DFT results

OH-terminated amorphous Al2O3 (7.2 OH nm⁻²), reaction Si2H6 → SiH2(SiH3)* + H*, A = 1.11 nm², P = 10 Pa by transition-state theory on ωB97M-V//r²SCAN+rVV10 (remark: r2SCAN+rVV10 missed its lab check on sticking probabilities; a lower path may exist; includes a surface proton's move; one patch of a glass that a learned potential made; the saddle may be that of another motion; the slab has a lower form; with estimated vibrations) -> decadic logarithm of the rate coefficient in s⁻¹ for reaction out of the adsorbed state at 250 °C -2.6
Mo(110) (clean surface), reaction phenol → C6H5O* + H* (by C-H scission), A = 1.12 nm², P = 10 Pa by transition-state theory on rev-vdW-DF2//r²SCAN+rVV10 (remark: this method missed its lab check on sticking probabilities; with estimated vibrations) -> decadic logarithm of the rate coefficient in s⁻¹ for reaction out of the adsorbed state at 250 °C 5.7